DFT results

| formula | space group | system | theory | remark | result |
|---|---|---|---|---|---|
| FePt4Pd4 | I4/mmm | - | PET-OMat-S (machine-learned potential) | without LO-TO splitting | top zone-centre optical mode 214 cm⁻¹ |
| NaAlSiSe4 | I-4 | lattice parameters set to NaAlSiS4 values | r2SCAN | doubtful | mh* (harmonic average over directions) 1.193 m0 |